Calculated properties

a photovoltaic cell's simulation (drift-diffusion, with HSE06's gap and AMSET on r2SCAN's bands) predicts that MgBeSi₂P₄ (space group I4̄) has a cell efficiency under the lamp of 8.9 %, a fill factor under the lamp of 74 %, a short-circuit current per watt under the lamp of 141 mA/W and an open-circuit voltage under the lamp of 0.86 V.

a photovoltaic cell's simulation (drift-diffusion, with HSE06's gap and AMSET on r2SCAN's bands) gives InAlSeS₂ (space group Cmc2₁) a cell efficiency under the lamp of 1.29 %, a fill factor under the lamp of 76 %, a short-circuit current per watt under the lamp of 12 mA/W and an open-circuit voltage under the lamp of 1.46 V.

a photovoltaic cell's simulation (drift-diffusion, with HSE06's gap and AMSET on r2SCAN's bands) predicts that ZnAl₄As₄Se (space group Pmn2₁) (light: lamp, lifetime: 1, gap: HSE06, bands: semilocal) has a cell efficiency under the lamp of 2.98 %, an open-circuit voltage under the lamp of 1.05 V, a short-circuit current per watt under the lamp of 36 mA/W and a fill factor under the lamp of 80 %.

a photovoltaic cell's simulation (drift-diffusion, with HSE06's gap and AMSET on r2SCAN's bands) predicts that ZnBe₂Te₃ (space group Imm2) (light: lamp, lifetime: 1, gap: HSE06, bands: semilocal) has a cell efficiency under the lamp of 0.256 %, an open-circuit voltage under the lamp of 1.15 V, a short-circuit current per watt under the lamp of 3 mA/W and a fill factor under the lamp of 75 %.

a photovoltaic cell's simulation (drift-diffusion, with HSE06's gap and AMSET on r2SCAN's bands) predicts that Sr₃Si₂As₄ (space group C2/c) has a cell efficiency under the lamp of 13.8 %, a fill factor under the lamp of 72 %, a short-circuit current per watt under the lamp of 327 mA/W and an open-circuit voltage under the lamp of 0.58 V.

a photovoltaic cell's simulation (drift-diffusion, with HSE06's gap and AMSET on r2SCAN's bands) gives Hg2BeTe3 (space group Cmc21) a cell efficiency under the lamp of 3.5 %, a fill factor under the lamp of 49 %, a short-circuit current per watt under the lamp of 384 mA/W and an open-circuit voltage under the lamp of 0.19 V.